Calculated properties

Calculations on ordered Cd0.25Zn0.75Te (P-43m) with r²SCAN+rVV10 yield an avg. Bader charge (Cd) of 0.57 e, an avg. Bader charge (Zn) of 0.61 e and an avg. Bader charge (Te) of -0.60 e.